Simulation summary

RPBE run on TiN, point defect Nb_Ti (remark: not checked against measurements) finished: relaxation volume = 2.7 Å3, rate of change of formation energy with (001) in-plane biaxial tensile strain = -67 meV/%, slope of defect formation energy vs. axial tensile strain, uniaxial stress in the [100] direction = -27 meV/%
r2SCAN+rVV10 with HSE06 band edges run on rhombohedral MoS₂, point defect Znᵢ (remark: a further charge may be stable; a lower state may be missing) finished: most positive stable charge state = 2 e, minimum stable charge q_min = 0.00 e